DFT results

[r2SCAN+rVV10 on r2SCAN geometries] Zn (P6₃/mmc), cleavage along the (11-20) plane, cleaved between atomic layers spaced 1.30 Å apart (remark: not checked against measurements): rigid work of separation (both faces together, unrelaxed) = 3.08 J/m², peak traction (in rigid separation, estimated at r2SCAN's peak opening) = 17.8 GPa
[PBEsol on rescaled r2SCAN geometries] CHf (Fm-3m), cleavage along the (111) plane, split across an interplanar gap of 1.34 Å, exposing hafnium on one face and carbon on the opposite face (remark: not checked against measurements; may be of another magnetic state): rigid work of separation (both faces together, unrelaxed) = 11.72 J/m², peak traction (in rigid separation, estimated at r2SCAN's peak opening) = 72.4 GPa
[r2SCAN+rVV10 on r2SCAN geometries] O₂Ti (P4₂/mnm), cleavage along the (111) plane, rutile type, corrugated cut with 0.24 Å interlocking depth, symmetric O termination (remark: not checked against measurements; may depend on the slab's thickness; this cut was chosen for its relaxed work, and a flat one may break fewer bonds): rigid work of separation (both faces together, unrelaxed) = 6.71 J/m²
[r2SCAN] AlSb (F-43m), cleavage along the (100) plane, split across an interplanar gap of 1.54 Å, exposing aluminum on one face and antimony on the opposite face (remark: not checked against measurements; may depend on the slab's thickness): rigid work of separation (both faces together, unrelaxed) = 3.16 J/m², rigid work of separation per broken bond = 1.88 eV